First-principles data

| crystal | case | theory | remark | quadrupole interaction constant C_Q of the ⁷¹Ga nucleus [MHz] |
|---|---|---|---|---|
| non-crystalline In-Ga oxide of metal composition In:Ga = 1:5 | Ga atom (bonded to 4 O; to 5 O without the defect; 2.56 Å from the defect) at an O vacancy (charge +2; the missing O was bonded to 3 Ga; nearest metals Ga at 2.2 Å, Ga at 2.6 Å, Ga at 2.9 Å, Ga at 3.1 Å and Ga at 3.1 Å) | LAK on r²SCAN geometries | such values missed their lab check; a learned potential made the glass | -19.9 |